First-principles data

r2SCAN meta-GGA run on Ba₂Rh₃Ir₂B₄ in Fmmm (remark: metallic, and in good metals electrons carry most of the heat) finished: Pugh ratio (K/G) = 1.91, longitudinal wave velocity = 5.16 km/s, shear wave velocity = 2.86 km/s, average elastic wave velocity v_m = 3.19 km/s, Debye temperature T_D = 384 K, amorphous limit of the lattice thermal conductivity = 0.99 W/(m K)
r²SCAN+rVV10 run on Y₆Sb₂AsSe₃ in C2/m (remark: metallic, and in good metals electrons carry most of the heat) finished: Pugh ratio (K/G) = 1.61, longitudinal wave velocity = 4.87 km/s, shear wave velocity = 2.84 km/s, average elastic wave velocity v_m = 3.15 km/s, Debye temperature T_D = 318 K, amorphous limit of the lattice thermal conductivity = 0.67 W/(m K)
r2SCAN meta-GGA run on SrMnOSe in P2₁/m finished: Pugh ratio (K/G) = 2.38, longitudinal wave velocity = 3.86 km/s, shear wave velocity = 2.01 km/s, average elastic wave velocity v_m = 2.24 km/s, Debye temperature T_D = 237 K, amorphous limit of the lattice thermal conductivity = 0.55 W/(m K)
r2SCAN meta-GGA run on HfFe₅ in F4̄3m (remark: metallic, and in good metals electrons carry most of the heat) finished: Pugh ratio (K/G) = 1.78, longitudinal wave velocity = 5.54 km/s, shear wave velocity = 3.14 km/s, average elastic wave velocity v_m = 3.49 km/s, Debye temperature T_D = 438 K, amorphous limit of the lattice thermal conductivity = 1.2 W/(m K)
r2SCAN meta-GGA run on CaY₂CuAu₂In₃ in Amm2 (remark: metallic, and in good metals electrons carry most of the heat) finished: Pugh ratio (K/G) = 1.90, longitudinal wave velocity = 4.00 km/s, shear wave velocity = 2.22 km/s, average elastic wave velocity v_m = 2.48 km/s, Debye temperature T_D = 262 K, amorphous limit of the lattice thermal conductivity = 0.59 W/(m K)
r2SCAN meta-GGA run on Ir₃PtGa₄ in P4/mmm (remark: metallic, and in good metals electrons carry most of the heat) finished: Pugh ratio (K/G) = 3.84, longitudinal wave velocity = 4.45 km/s, shear wave velocity = 1.96 km/s, average elastic wave velocity v_m = 2.21 km/s, Debye temperature T_D = 272 K, amorphous limit of the lattice thermal conductivity = 0.80 W/(m K)
r²SCAN+rVV10 run on C₁₃H₂₃N₃O₃ in P1 finished: Pugh ratio (K/G) = 2.61, longitudinal wave velocity = 3.87 km/s, shear wave velocity = 1.95 km/s, average elastic wave velocity v_m = 2.19 km/s, Debye temperature T_D = 323 K, amorphous limit of the lattice thermal conductivity = 1.1 W/(m K)
r²SCAN+rVV10 run on germanium monosulfide in P2₁/m finished: Pugh ratio (K/G) = 1.19, longitudinal wave velocity = 3.82 km/s, shear wave velocity = 2.41 km/s, average elastic wave velocity v_m = 2.65 km/s, Debye temperature T_D = 283 K, amorphous limit of the lattice thermal conductivity = 0.62 W/(m K)
r2SCAN meta-GGA run on Sr₃Au₄Sn₂ in C2/m (remark: metallic, and in good metals electrons carry most of the heat) finished: Pugh ratio (K/G) = 2.49, longitudinal wave velocity = 3.11 km/s, shear wave velocity = 1.59 km/s, average elastic wave velocity v_m = 1.78 km/s, Debye temperature T_D = 178 K, amorphous limit of the lattice thermal conductivity = 0.39 W/(m K)
r2SCAN meta-GGA run on Y₂ReB₆ in Pbam (remark: metallic, and in good metals electrons carry most of the heat) finished: Pugh ratio (K/G) = 1.10, longitudinal wave velocity = 8.01 km/s, shear wave velocity = 5.13 km/s, average elastic wave velocity v_m = 5.64 km/s, Debye temperature T_D = 759 K, amorphous limit of the lattice thermal conductivity = 2.1 W/(m K)
r2SCAN meta-GGA run on Sc₃TiCo₄ in P4/mmm (remark: metallic, and in good metals electrons carry most of the heat) finished: Pugh ratio (K/G) = 1.57, longitudinal wave velocity = 6.01 km/s, shear wave velocity = 3.53 km/s, average elastic wave velocity v_m = 3.91 km/s, Debye temperature T_D = 473 K, amorphous limit of the lattice thermal conductivity = 1.2 W/(m K)
r2SCAN meta-GGA run on WPdPt in Imm2 (remark: metallic, and in good metals electrons carry most of the heat) finished: Pugh ratio (K/G) = 2.18, longitudinal wave velocity = 5.10 km/s, shear wave velocity = 2.72 km/s, average elastic wave velocity v_m = 3.04 km/s, Debye temperature T_D = 367 K, amorphous limit of the lattice thermal conductivity = 0.97 W/(m K)
r²SCAN+U run on K₃CaCe₂O₆ in C2/m finished: Pugh ratio (K/G) = 1.81, longitudinal wave velocity = 5.55 km/s, shear wave velocity = 3.13 km/s, average elastic wave velocity v_m = 3.48 km/s, Debye temperature T_D = 403 K, amorphous limit of the lattice thermal conductivity = 0.99 W/(m K)
r²SCAN+rVV10 run on Ni₂PdTe₆ in P3̄1m (remark: metallic, and in good metals electrons carry most of the heat) finished: Pugh ratio (K/G) = 2.11, longitudinal wave velocity = 3.46 km/s, shear wave velocity = 1.87 km/s, average elastic wave velocity v_m = 2.08 km/s, Debye temperature T_D = 217 K, amorphous limit of the lattice thermal conductivity = 0.49 W/(m K)
r²SCAN+rVV10 run on Ag₂CdGeTe₄ in I4̄ finished: Pugh ratio (K/G) = 3.38, longitudinal wave velocity = 3.28 km/s, shear wave velocity = 1.51 km/s, average elastic wave velocity v_m = 1.70 km/s, Debye temperature T_D = 160 K, amorphous limit of the lattice thermal conductivity = 0.35 W/(m K)
r²SCAN+rVV10 run on Ca₄BiNSe in Cmcm finished: Pugh ratio (K/G) = 1.46, longitudinal wave velocity = 4.76 km/s, shear wave velocity = 2.85 km/s, average elastic wave velocity v_m = 3.15 km/s, Debye temperature T_D = 321 K, amorphous limit of the lattice thermal conductivity = 0.68 W/(m K)